r2SCAN meta-GGA run on B20 RuGe (#198), tin dopant on a germanium site, 1 of 16 replaced finished: a = 4.877 angstrom, avg. dopant–NN distance (13 neighbors) = 2.853 angstrom, lattice volume change on a per-atom basis = 1.397 %
r2SCAN meta-GGA run on W2Co3Ni3 (#155) finished: a = 6.702 angstrom, unit cell dimension c = 7.188 angstrom, crystal density = 12.84 g/cm^3, average nearest-neighbor distance = 2.347 angstrom, average distance from Ni to its 14 nearest neighbors = 2.639 angstrom
r2SCAN meta-GGA run on Cd3SnSe4 (I-42m), Ga substituting for Sn, 1 in 4 finished: a = 6.250 angstrom, unit cell dimension c = 12.44 angstrom, avg. dopant–NN distance (4 neighbors) = 2.574 angstrom, lattice volume change on a per-atom basis = -2.129 %
HSE06 hybrid DFT run on AgAlSnSe4 (#82), phosphorus dopant on a selenium site, 1 of 20 replaced finished: a = 6.006 angstrom, unit cell dimension c = 10.74 angstrom, avg. dopant–NN distance (3 neighbors) = 2.438 angstrom, lattice volume change on a per-atom basis = -0.145 %
r2SCAN+rVV10 run on GeS (P21/m), Pb substituting for Ge, 4.17% Pb finished: a = 4.340 angstrom, cell parameter along the b axis = 3.664 angstrom, unit cell dimension c = 5.650 angstrom, avg. dopant–NN distance (3 neighbors) = 2.799 angstrom, lattice volume change on a per-atom basis = 1.433 %
r2SCAN meta-GGA run on ordered LiIn0.5Ga0.5Te2 (#82) finished: a = 6.432 angstrom, unit cell dimension c = 12.27 angstrom
DFT (PBEsol) run on RhPdAs, (100) film, about 8 Å thick (on the ordered crystal's own axes) finished: a = 3.853 angstrom, cell parameter along the b axis = 6.133 angstrom, average nearest-neighbor distance = 2.409 angstrom, separation of the outermost nuclei along the surface normal = 5.892 angstrom
DFT (PBEsol) run on Fe3GaSi2 (#191) finished: a = 4.891 angstrom, unit cell dimension c = 3.779 angstrom